compound & symmetry & functional & result \\
\hline
monoclinic In$_5$P$_3$Te$_3$ & No. 7 & r2SCAN & magnetic moment per atom 0.00 μ_B/atom \\
cubic CsAg$_3$Te$_3$ & No. 223 & r2SCAN & formation energy from the elements -0.37 eV per atom \\
triclinic sodium orthostannate(101) slab & No. 2 & r²SCAN+rVV10 & E$_{surf}$ 0.69 J/m2 \\
monoclinic Cu$_2$Al$_2$TeS$_3$ & No. 5 & r2SCAN & density ρ 4.14 g/cm³; ΔE vs. competing phases 46 meV atom⁻¹; E$_{coh}$ per atom 4.05 eV per atom \\